crystal; space group; functional; remark; magnetic moment per atom [μB/atom]
AuCl; Cmme; r2SCAN+rVV10; -; 0.00
PbSe (lead monoselenide); P63/m; PBE; -; 0.00
NaBiF4 (sodium bismuth tetrafluoride); P3; r2SCAN+rVV10; -; 0.00
K3NiOTe; P21; r2SCAN; -; 0.00
CeFe8Co4; I4/mmm; r2SCAN; -; 2.11
NiTaO4; P21/c; r2SCAN+U; the magnetic order is undecided; 0.00
Na2ZnS2; Ibam; PBEsol; -; 0.00
KFeO2 (potassium monoferrite); C2; r2SCAN+U; -; 0.00
Pb3O(OH)2I2; C2/m; r2SCAN; -; 0.00
NbN (niobium(III) nitride); P63/mcm; PBE; -; 0.00
LiNdSe2; P3m1; r2SCAN+rVV10; 4f moments left out; 0.00
Li2NiF5; P2/m; r2SCAN+U; -; 0.00
LuPaAs2; P4/nmm; r2SCAN; the magnetic order is undecided; 0.00
Ta4HgSe2; I4/mmm; r2SCAN+rVV10; -; 0.00
Nb5Ir13Pd2; P4/mmm; r2SCAN; -; 0.00
Mg2Cu3Si-type Mn2Co3Ge; -; r2SCAN; -; 2.13
Cs2LiInF6; Fm-3m; PBE0; -; 0.00
RbEu(CO3)2; R-3; r2SCAN; the magnetic order is undecided; 0.60
CeRuB4; Cmmm; r2SCAN; -; 0.00
Th3Ni2RuAl3; P-62m; r2SCAN; -; 0.00
MoMn2FeAs2; P-4m2; r2SCAN; -; 0.00
NaAuCl2; C2/m; HSE06+D3; -; 0.00
Hg3Te2Cl2; I213; HSE06+D3; -; 0.00
ScIr3B2; P6/mmm; PBE; -; 0.05
(H3O)2NaAl3F12; P63/mmc; r2SCAN+rVV10; -; 0.00
KNa2Cu3Te3; P-6m2; r2SCAN+rVV10; -; 0.00
ZnGa2SiAs4; I-42m; HSE06+D3; -; 0.00
NiTcO3; P-31c; r2SCAN+U; -; 0.00
GeReF8; P4/mbm; r2SCAN+rVV10; -; 0.00
Y2CoMnO6; P21/c; r2SCAN+U+rVV10; -; 0.60
Cs2WF6; C2/m; PBE; -; 0.00
NiNbO4; P2/c; r2SCAN+U; -; 0.17